Simulation summary

According to PBEsol on HSE06 geometries, the complex formed by oxygen in an interstitial position and oxygen in an interstitial position in β-Si$_3$N$_4$ (P6$_3$/m) (charge -1, spin 1/2, about C1 symmetry, nucleus: N with 1 N at 1.36 Å and 2 Si at 1.71 to 2.14 Å, part of the defect and with the most spin) has an a$_{iso}$(¹⁴N) of 30.5 MHz, a ¹⁴N anisotropic hyperfine constant b (A∥ = a + 2b) of 32.5 MHz, a ¹⁴N nuclear quadrupole coupling constant of -4.15 MHz and a spin density integrated over the atom's Voronoi cell of 0.582 electrons.